Computed values

With HSE06, we obtain for Zn6S2Te3Se (space group P1, no. 1) (at 4 GPa) a theoretical smallest direct gap of 2.421 eV.
Calculations on Pb3Cd2Se5 (space group R-3m, no. 166) (-1% uniaxial strain along [11-20]) with PBEsol yield a theoretical smallest direct gap of 0.401 eV.
With WC, we obtain for KAg3HgC6N6 (space group P312) a theoretical smallest direct gap of 2.611 eV.
Calculations on CoCu3C6N6 (space group P-31m, no. 162) with revTPSS yield a theoretical smallest direct gap of 2.659 eV.
Calculations on ordered SnS1.5Se0.5 (space group P-1, no. 2) (-2.4% biaxial strain in the (001) plane) with HSE06+D3(BJ) yield a theoretical smallest direct gap of 1.445 eV.
Calculations on LaScH2I4 (space group C2/m, no. 12) with HSE06+D3(BJ) yield a theoretical smallest direct gap of 3.289 eV and a hole mass (harmonic mean over directions) of 1.343 m_e.
With HSE06, we obtain for Cs4CdAs2 (space group R-3m) a theoretical smallest direct gap of 1.390 eV, a hole mass (harmonic mean over directions) of 1.310 m_e, a shear modulus (Hill average) of 5.28 GPa, a Young's modulus (Hill average) of 13.80 GPa, an elastic constant C11 of 20.12 GPa and an elastic constant C12 of 8.10 GPa.
Calculations on C5N4 (space group R3c, no. 161) with HSE06+D3 yield a theoretical smallest direct gap of 7.679 eV and a median energy of the optical transitions of 10.39 eV.